DFT results

In2PAs, (11-20) film, ~10 Å thick ({110} of the parent cubic lattice), outermost In replaced by Sb; DFT-PBEsol; vacuum work function: 4.71 eV
InS, Ge_In in a sheet, Ge doping level: 25%; DFT (r2SCAN) (remark: doubtful); vacuum work function: 4.25 eV
Z-phase NbCrN(100) surface, slab thickness = 6.0 Å; DFT-PBE (remark: doubtful); vacuum work function: 3.93 eV
orthorhombic Ni2InBi(100) surface in Pmn21, slab thickness = 6.0 Å; optB88-vdW; vacuum work function: 4.31 eV
CsCl-type RuSi in Pm-3m, (110) surface, 4.2 Å film; PW91; vacuum work function: 4.65 eV
orthorhombic CoFe(100) surface in Cmmm, slab thickness = 5.6 Å; WC; vacuum work function: 3.58 eV
monoclinic NiCu(110) surface in C2/m, slab thickness = 7.2 Å; DFT-PBE; vacuum work function: 4.40 eV
tetragonal CuSnO2 in P4mm, sheet, 4-layer stack; PBE+D3(BJ) (remark: doubtful); vacuum work function: 5.03 eV
D022-TiGa3(100) surface in I4/mmm, slab thickness = 3.8 Å; DFT-PBE; vacuum work function: 4.08 eV
tetragonal Ru2Al3(001) surface in I4/mmm, slab thickness = 14.3 Å; DFT (r2SCAN); vacuum work function: 3.29 eV
rutile VO2 in P42/mnm, (001) surface, 7.0 Å film; DFT-PBEsol; vacuum work function: 4.70 eV; vs lab value: VO2 (P21/c): work function 4.81 eV
rhombohedral CuZnSe2(11-20) surface in R3m, slab thickness = 4.0 Å; DFT-PBE; vacuum work function: 5.73 eV